Calculated properties

SevenNet-0 (machine-learned potential) predicts that Pb$_{2}$ZrNbO$_{6}$ (Pmm2) (remark: without LO-TO splitting) has a highest Γ-point phonon frequency of 588 cm⁻¹.
PBEsol gives a sheet of Ga2Te2ClI (+3% biaxial strain in its plane) a theoretical E$_{gap}$ of 1.6 eV.
PBEsol gives GaAlSb$_{2}$ (P3m1) (+2% (11-20) biaxial strain, out-of-plane dimension fixed) (remark: without LO-TO splitting) a highest Γ-point phonon frequency of 298 cm⁻¹.
WC gives LaCu$_{3}$Sn$_{2}$ (P6/mmm) an electronic density of states near the Fermi level (within about 0.2 eV) of 0.512 states/eV per atom.
PBE gives SrBaRu$_{2}$O$_{6}$ (Fm-3m) (-4.5% (001) biaxial strain, out-of-plane dimension fixed) an average nearest-neighbor distance ⟨d$_{NN}$⟩ of 2.089 angstrom, a minimum distance from Ru to its nearest neighbors of 1.913 angstrom and a longest Ru bond length in the first coordination shell of 2.003 angstrom.
optB88-vdW predicts that In$_{2}$Ga$_{2}$SbAs$_{3}$ (R3m) has a formation energy per atom of -0.2 eV atom⁻¹.
PET-OMat-S (machine-learned potential) gives WO3 (Pm-3m) (+0.8% biaxial strain in the (001) plane) (remark: without LO-TO splitting) a highest Γ-point phonon frequency of 615 cm⁻¹.
rev-vdW-DF2 predicts that Sn4SSeTe2 (Pm) has a theoretical min. direct gap of 0.254 eV.
r2SCAN predicts that LaNi$_{2}$Sn$_{2}$ (I4/mmm) (P = 4 GPa) has a relative volume variation of -3.749 %.
r2SCAN gives CdHgZnS$_{3}$ (P3m1) a bulk elastic modulus of 64 GPa.
r2SCAN gives Mn3FeSi2O8 (P21) a magnetic moment of 0.1 Bohr magnetons per atom.
PET-OMAD-S (machine-learned potential) predicts that Ba$_{2}$BiTaO$_{6}$ (C2/m) ((100) in-plane biaxial strain of -0.5%) has an elastic strain energy of 0.697 meV per atom and an average in-plane stress (tensile positive) of -1.415 GPa.
r2SCAN+D3(BJ) predicts that LuS (lutetium monosulfide) (P6$_{3}$mc) has a theoretical E$_{gap}$ of 0.0 eV.
PBEsol predicts that Nb2SC (Imm2) has a V/N of 13 Å^3/atom.
PBE predicts that a nanosheet of Bi$_{2}$Te$_{2}$S (+1% in-plane biaxial strain) has a VBM depth below vacuum of 5.6 eV.
r2SCAN predicts that Te (tellurium) (P3$_{2}$21) (P = 4 GPa) (remark: doubtful) has an enthalpy with the Pm-3m phase taken as zero of -38.01 meV per atom.
LDA gives InGa$_{2}$AlO$_{6}$ (R3) ([0001]–[11-20] shear strain: +3.38%) a theoretical E$_{gap}$ of 2.6 eV.
PBEsol predicts that HfZrO4 (Pc) (+2% biaxial strain in the (100) plane) has a V/N of 12 Å^3/atom.
PBEsol predicts that PbSrHfSnO$_{6}$ (P4/mmm) has a lattice parameter a of 4.097 angstrom, a cell parameter along the c axis of 16.30 angstrom, a ρ$_{calc}$ of 8.349 g cm⁻³ and an average nearest-neighbor distance ⟨d$_{NN}$⟩ of 2.205 angstrom.
r2SCAN gives HgSnSeTe (P4/mmm) an electronic density of states near the Fermi level (within about 0.2 eV) of 0.354 states/eV per atom and a ⟨v$_{F}$⟩ of 6.894 10⁵ m/s.
PET-OMat-S (machine-learned potential) predicts that In$_{3}$GaSb$_{4}$ (Cm) has a lowest q = 0 optical phonon frequency ν$_{opt}$ (minus sign if imaginary) of 24.96 cm⁻¹.
PET-OMAD-S (machine-learned potential) predicts that Hg2Zn2STe3 (Pm) has a formation energy per atom of -0.3 eV atom⁻¹.
PBEsol predicts that In$_{2}$GaAlN$_{4}$ (Cm) ((001) in-plane biaxial strain of +0.8%) has a hole eff. mass (directional harmonic avg.) of 0.270 m_e, an elastic strain energy of 1.318 meV per atom and an average in-plane stress (tensile positive) of 2.127 GPa.
PET-OMat-S+D3(BJ) (machine-learned potential) gives Mo$_{2}$SSe$_{3}$ (P-3m1) ((0001) in-plane biaxial strain of +1.6%) a V/N of 20 Å^3/atom.